Compound	Symmetry	Case	Theory	Remark	Result
Zn2CdTeSe2	Cc	light: lamp, lifetime: 1, gap: HSE06, bands: semilocal	a photovoltaic cell's simulation (drift-diffusion, with HSE06's gap and AMSET on r²SCAN's bands)	-	η_cell under lamp irradiation 30.5 %; PV cell open circuit voltage under lamp irradiation 0.86 V; I_sc per watt of incident lamp light 454 mA/W; FF (lamp illumination) 78 %
PdPS	Pbcn	-	a photovoltaic cell's simulation (drift-diffusion, with HSE06's gap and AMSET on r²SCAN's bands)	-	η_cell under lamp irradiation 13.1 %; FF (lamp illumination) 76 %; I_sc per watt of incident lamp light 237 mA/W; PV cell open circuit voltage under lamp irradiation 0.72 V
ordered In0.125Ga0.875As	F-43m	-	a photovoltaic cell's simulation (drift-diffusion, with HSE06's gap and AMSET on r²SCAN's bands)	-	η_cell under lamp irradiation 2.5 %; FF (lamp illumination) 43 %; I_sc per watt of incident lamp light 431 mA/W; PV cell open circuit voltage under lamp irradiation 0.13 V
LiCdZnInTe4	I-4	light: lamp, lifetime: 1, gap: HSE06, bands: semilocal, shift: -0.07	a photovoltaic cell's simulation (drift-diffusion from r²SCAN and HSE06, with an input set by hand)	with an input set by hand	η_cell under lamp irradiation 29.8 %; PV cell open circuit voltage under lamp irradiation 0.83 V; I_sc per watt of incident lamp light 461 mA/W; FF (lamp illumination) 78 %